* WCr3O8 (Cmmm), neutral vacancy on the Cr sublattice (site 1 of 2), 24-atom supercell: GGA-PBEsol mean radial shift ⟨Δr⟩ of the defect's first neighbours (negative if inward) 0.165 Å, displacement d_max of the most displaced host atom 0.269 Å
* TaNbRu6 (P4/mmm), neutral vacancy on the Ru sublattice (next to 4 Nb and 8 Ru), 32-atom supercell: LDA mean radial shift ⟨Δr⟩ of the defect's first neighbours (negative if inward) -0.014 Å, displacement d_max of the most displaced host atom 0.037 Å
* MnCo2Ge (Fm-3m), neutral vacancy on the Ge sublattice, 32-atom supercell: GGA-PBE mean radial shift ⟨Δr⟩ of the defect's first neighbours (negative if inward) -0.020 Å, displacement d_max of the most displaced host atom 0.050 Å
* TaNbN2 (Amm2), neutral Ta vacancy, under +3% of biaxial strain in the (11-20) plane, 32-atom cell: GGA-PBE mean radial shift ⟨Δr⟩ of the defect's first neighbours (negative if inward) 0.104 Å, displacement d_max of the most displaced host atom 0.147 Å
* PtNiSi2 (Pmc21), neutral vacancy on the Si sublattice (next to 4 Ni, 2 Pt and 2 Si), 32-atom supercell: GGA-PBEsol mean radial shift ⟨Δr⟩ of the defect's first neighbours (negative if inward) 0.017 Å, displacement d_max of the most displaced host atom 0.107 Å
* In2Ga2Al3P7 (I-4m2), neutral Al antisite on the Ga site, 28-atom supercell: GGA-PBEsol mean radial shift ⟨Δr⟩ of the defect's first neighbours (negative if inward) 0.004 Å, displacement d_max of the most displaced host atom 0.005 Å
* MgCdZn2Te4 (P-4m2), neutral Cd antisite on the Te site (next to 2 Cd and 2 Zn), 32-atom supercell: GGA-PBE mean radial shift ⟨Δr⟩ of the defect's first neighbours (negative if inward) 0.038 Å, displacement d_max of the most displaced host atom 0.091 Å
* HfZr3O8 (P-42m), neutral vacancy on the Zr sublattice (site 1 of 2), 24-atom supercell: GGA-PBEsol mean radial shift ⟨Δr⟩ of the defect's first neighbours (negative if inward) 0.056 Å, displacement d_max of the most displaced host atom 0.290 Å
* HfZr3CN3 (Pmmm), neutral vacancy on the Hf sublattice, 32-atom supercell: r²SCAN mean radial shift ⟨Δr⟩ of the defect's first neighbours (negative if inward) 0.131 Å, displacement d_max of the most displaced host atom 0.145 Å
* tau-Ni23B6, neutral vacancy on the Ni sublattice (next to 4 Ni), 29-atom supercell: GGA-PBE mean radial shift ⟨Δr⟩ of the defect's first neighbours (negative if inward) -0.128 Å, displacement d_max of the most displaced host atom 0.128 Å
* HfZrO4 (I-4m2), neutral vacancy on the Zr sublattice, 30-atom supercell: r²SCAN mean radial shift ⟨Δr⟩ of the defect's first neighbours (negative if inward) 0.201 Å, displacement d_max of the most displaced host atom 0.298 Å
* antifluorite Mg2Ge (Fm-3m), neutral vacancy on the Mg sublattice, 24-atom supercell: GGA-PBEsol mean radial shift ⟨Δr⟩ of the defect's first neighbours (negative if inward) 0.034 Å, displacement d_max of the most displaced host atom 0.127 Å